Calculated properties

compound	symmetry	case	method	remark	result	experiment
Ge1 K2 Mg1 S4 (100)	C2	d_slab = 3.5 Å	rMS-RPBEl	doubtful: it includes the strain energy of another functional's geometry	surface energy 0.24 J/m2	-
Hf2 Se10 Ti2 V1	-	arsenic-for-selenium substitution (As_Se) (next to 1 Hf and 2 Ti) in a sheet, with 10% arsenic	r2SCAN meta-GGA	doubtful	work function 5.51 eV	-
Ag1 Cs1 S3 Te1	P2₁/c	lead-for-silver substitution (PbAg), 1 out of 4	TASK	-	calculated widest gap near the Fermi level 0.761 eV; calculated gap between filled and empty levels 0.000 eV	undoped Ag1 Cs1 S3 Te1 (β-KAgTeS3 type): band gap = 2.4 eV
In1 La1 Po2	Amm2	neutral interstitial copper atom (Cuᵢ), vs. pure elements, 24 atoms/cell	optB86b-vdW	doubtful: it includes the strain energy of another functional's geometry	formation energy 1.01 eV	-
N1 O1 Zr3	R-3	neutral nitrogen vacancy (VN), vs. pure elements, 30 atoms/cell	r2SCAN meta-GGA	-	formation energy 3.69 eV	-
Ge4 S1 Se7 Sn4	P1	-	r2SCAN+rVV10	-	hole mass (harmonic mean over directions) 0.390 m_e; energy of mixing from SnGeS2 and SnGeSe2 in the P21/c structure 2.036 meV/atom	-
Co1 P1 Ta4	P4/mcc	carbon-for-phosphorus substitution (CP), 1 out of 4	BEEF-vdW	-	density of states within about 0.4 eV of the Fermi level 0.795 states/eV per atom	-
Al6 As5 Sb1	R3	-	optB86b-vdW	-	calculated widest gap near the Fermi level 1.381 eV; calculated gap between filled and empty levels 1.381 eV	-